Simulation summary

SiSe2 (silicon diselenide) (space group I4/mcm), F-on-Se substitution, Δμ at the growth limit of lowest defect ΔHf; r2SCAN+rVV10 with HSE06 band edges; formation energy with the Fermi level at midgap 1.70 eV